Simulation summary

Compound  Symmetry  System  Functional  Result
CdZn2Al2O6  R3m, no. 160  -  PBE  hole mass (harmonic mean over directions) 1.278 m_e
W3MoSe4Te4  P3m1, no. 156  (0001) biaxial strain, ε∥ = -3%, ε⊥ = 0  rev-vdW-DF2  mean distance to the nearest neighbour 2.606 Å; shortest distance from Se to its first shell of neighbours 2.526 Å; longest distance from Se to its first shell of neighbours 2.541 Å